Simulation summary

[r2SCAN+D3(BJ)-ATM] monoclinic Ti3B2O (space group No. 12): formation energy = -1.38 eV per atom
[RPA@r2SCAN] orthorhombic MoTlOF2 (space group No. 74), C2/m ordering (remark: doubtful: it includes the strain energy of another functional's geometry): formation energy = -1.70 eV per atom
[r2SCAN+rVV10] orthorhombic C10H4F2O2Se (space group No. 62): formation energy = -0.28 eV per atom
[MACE-MPA-0 (machine-learned potential)] tetragonal MnPt7Si2 (space group No. 139): formation energy = -0.59 eV per atom
[DFT-PBEsol] orthorhombic Ag2HgGeS2Te2 (space group No. 39): formation energy = -0.12 eV per atom
[DFT-PBEsol] tetragonal InGaBi2 (space group No. 122): formation energy = 0.04 eV per atom
[DFT-r2SCAN] ScMo2B6 (space group P6/mmm): formation energy = -0.58 eV per atom
[HSE06+D3(BJ)] C6H6ClNO (space group P21): formation energy = -0.19 eV per atom
[DFT-r2SCAN] Sc3Ru2Ga (space group P4/mmm): formation energy = -0.70 eV per atom
[MS2] tetragonal Nb7Si (space group No. 139): formation energy = -0.06 eV per atom
[optPBE-vdW] Y2Ni4AlGe3 (space group P-4m2) (remark: doubtful: it includes the strain energy of another functional's geometry): formation energy = -0.71 eV per atom
[HSE06+D3(BJ)] monoclinic TaNb5C3S6 (space group No. 8): formation energy = -1.11 eV per atom
[DFT (LDA)] monoclinic MgInF5 (space group No. 15) (remark: doubtful: it includes the strain energy of another functional's geometry): formation energy = -3.19 eV per atom
[PET-MAD-S 1.6 (machine-learned potential)] cubic IrSb (space group No. 225): formation energy = 0.23 eV per atom
[DFT-PBEsol] tetragonal La5Zn2Sn (space group No. 140): formation energy = -0.36 eV per atom
[DFT-PBEsol] hexagonal Ni2Te (space group No. 194): formation energy = 0.02 eV per atom
[DFT-PBEsol] monoclinic TaRuCu3Pt (space group No. 8), Cm-ordered, unlike-pair fraction 42%: formation energy = -0.05 eV per atom
[DFT (LDA)] In2Al2P3Sb (space group R3m) (remark: doubtful: it includes the strain energy of another functional's geometry): formation energy = -0.25 eV per atom
[DFT-HSE06] monoclinic ZnMoO4 (zinc molybdate) (space group No. 13): formation energy = -1.83 eV per atom; vs measured: ZnMoO4 (P-1): formation enthalpy -1139.7 kJ/mol
[DFT-PBEsol] Fe3Zn (space group Immm): formation energy = 0.05 eV per atom
[MACE-MPA-0 (machine-learned potential)] orthorhombic Ru3Ni (space group No. 25): formation energy = 0.09 eV per atom
[WC] rhombohedral ScInGaAlO6 (space group No. 146) (remark: doubtful: it includes the strain energy of another functional's geometry): formation energy = -2.47 eV per atom
[OFR2] hexagonal ZrCu2Pb (space group No. 194): formation energy = -0.10 eV per atom
[DFT-PBEsol] monoclinic MgCd3Se4 (space group No. 12): formation energy = -0.65 eV per atom
[WC] tetragonal CaIn2Bi (space group No. 123): formation energy = -0.44 eV per atom
[DFT-HSE06] monoclinic K4LiCuAsBi (space group No. 8): formation energy = -0.45 eV per atom
[DFT-r2SCAN] monoclinic Pd8AuGe2 (space group No. 12): formation energy = -0.33 eV per atom
[optB86b-vdW] TaAu6Sb (space group P4/mmm) (remark: doubtful: it includes the strain energy of another functional's geometry): formation energy = 0.10 eV per atom
[DFT-PBEsol] Ti5Ga (space group Cmmm): formation energy = -0.22 eV per atom
[DFT-r2SCAN] tetragonal Ba3V2O7 (space group No. 139), FM: formation energy = -3.01 eV per atom
[PET-OMAD-S (machine-learned potential)] tetragonal Cs2TaSBr5 (space group No. 107): formation energy = -1.47 eV per atom
[MACE-MPA-0 (machine-learned potential)] monoclinic CuAlO2 (copper(I) aluminate) (space group No. 5) (remark: doubtful): formation energy = -2.02 eV per atom